First-principles data

r2SCAN meta-GGA run on hexagonal Pb3 Sc5 (P63/mcm, no. 193) finished: colour CIELAB (L*) = 75, colour CIELAB (a*) = 0.00, colour CIELAB (b*) = 3, colour CIELAB (C*) = 3
r2SCAN meta-GGA run on orthorhombic As1 Li1 Yb1 (Pnma, no. 62) finished: colour CIELAB (L*) = 59, colour CIELAB (a*) = 1, colour CIELAB (b*) = -9, colour CIELAB (C*) = 9
r2SCAN meta-GGA run on cubic Ba3 In4 Ni4 (I-43m, no. 217) finished: colour CIELAB (L*) = 78, colour CIELAB (a*) = 0.00, colour CIELAB (b*) = 7, colour CIELAB (C*) = 7
r2SCAN meta-GGA run on tetragonal Ga2 Pd1 Rh1 (P4/mmm, no. 123) finished: colour CIELAB (L*) = 72, colour CIELAB (a*) = 2, colour CIELAB (b*) = -2, colour CIELAB (C*) = 3
r2SCAN meta-GGA run on La4Pd12Sn (Im-3m) finished: colour CIELAB (L*) = 74, colour CIELAB (a*) = 0.00, colour CIELAB (b*) = -3, colour CIELAB (C*) = 3
r2SCAN meta-GGA run on orthorhombic Al1 Fe2 Mn1 (Immm, no. 71) finished: colour CIELAB (L*) = 80, colour CIELAB (a*) = 1, colour CIELAB (b*) = 3, colour CIELAB (C*) = 3
r2SCAN meta-GGA run on tetragonal La1 Mg9 Rh2 (I41/amd, no. 141) finished: colour CIELAB (L*) = 83, colour CIELAB (a*) = 1, colour CIELAB (b*) = 1, colour CIELAB (C*) = 2
r2SCAN meta-GGA run on monoclinic ordered Ta0.3Nb0.7 (C2/m, no. 12) finished: colour CIELAB (L*) = 75, colour CIELAB (a*) = 2, colour CIELAB (b*) = -4, colour CIELAB (C*) = 4
r2SCAN meta-GGA run on orthorhombic Ca3 Cu2 Si4 Zn2 (Immm, no. 71) finished: colour CIELAB (L*) = 73, colour CIELAB (a*) = 0.00, colour CIELAB (b*) = 1, colour CIELAB (C*) = 1
r2SCAN meta-GGA run on ScHfIrPd (F-43m) finished: colour CIELAB (L*) = 71, colour CIELAB (a*) = 12, colour CIELAB (b*) = 18, colour CIELAB (C*) = 22
r2SCAN meta-GGA run on tetragonal Mg1 Pd6 Te1 (P4/mmm, no. 123) finished: colour CIELAB (L*) = 82, colour CIELAB (a*) = -1, colour CIELAB (b*) = 2, colour CIELAB (C*) = 3
r2SCAN meta-GGA run on rhombohedral Ir3 Mg2 Zr2 (R-3m, no. 166) finished: colour CIELAB (L*) = 75, colour CIELAB (a*) = 3, colour CIELAB (b*) = 9, colour CIELAB (C*) = 9
r2SCAN meta-GGA run on orthorhombic Ca3 In2 Mg2 (Immm, no. 71) finished: colour CIELAB (L*) = 86, colour CIELAB (a*) = -2, colour CIELAB (b*) = 14, colour CIELAB (C*) = 14
r2SCAN meta-GGA run on Ca3Ag4Ge4 (Immm) finished: colour CIELAB (L*) = 65, colour CIELAB (a*) = 3, colour CIELAB (b*) = -11, colour CIELAB (C*) = 12
r2SCAN meta-GGA run on tetragonal Al4 La2 Pd3 Rh1 (P-4m2, no. 115) finished: colour CIELAB (L*) = 81, colour CIELAB (a*) = -1, colour CIELAB (b*) = 10, colour CIELAB (C*) = 10
r2SCAN meta-GGA run on cubic Ti2C finished: colour CIELAB (L*) = 76, colour CIELAB (a*) = 1, colour CIELAB (b*) = 19, colour CIELAB (C*) = 19
r2SCAN meta-GGA run on monoclinic Mg8 Ru1 Zn2 (C2/m, no. 12) finished: colour CIELAB (L*) = 86, colour CIELAB (a*) = 1, colour CIELAB (b*) = -2, colour CIELAB (C*) = 2
r2SCAN meta-GGA run on orthorhombic Au2 Sn1 Sr2 (Immm, no. 71) finished: colour CIELAB (L*) = 82, colour CIELAB (a*) = 1, colour CIELAB (b*) = 6, colour CIELAB (C*) = 6
r2SCAN meta-GGA run on orthorhombic Mn1 Pd2 Si1 (Cmcm, no. 63) finished: colour CIELAB (L*) = 76, colour CIELAB (a*) = 0.00, colour CIELAB (b*) = 3, colour CIELAB (C*) = 3
r2SCAN meta-GGA run on tetragonal Mn2 N1 Ni1 Rh1 (P4/mmm, no. 123) finished: colour CIELAB (L*) = 80, colour CIELAB (a*) = -4, colour CIELAB (b*) = 5, colour CIELAB (C*) = 7
r2SCAN meta-GGA run on tetragonal Au1 In3 Pt12 (P4/mmm, no. 123) finished: colour CIELAB (L*) = 84, colour CIELAB (a*) = 0.00, colour CIELAB (b*) = 5, colour CIELAB (C*) = 5
r2SCAN meta-GGA run on Y2Sc2Sn2O (I4/mmm) finished: colour CIELAB (L*) = 75, colour CIELAB (a*) = -4, colour CIELAB (b*) = 11, colour CIELAB (C*) = 11
r2SCAN meta-GGA run on orthorhombic Ge6 Pd4 Y5 (Immm, no. 71) finished: colour CIELAB (L*) = 74, colour CIELAB (a*) = 0.00, colour CIELAB (b*) = 0.00, colour CIELAB (C*) = 0.00
r2SCAN meta-GGA run on Hf6SiBi2 (P-62m) finished: colour CIELAB (L*) = 81, colour CIELAB (a*) = -7, colour CIELAB (b*) = 12, colour CIELAB (C*) = 13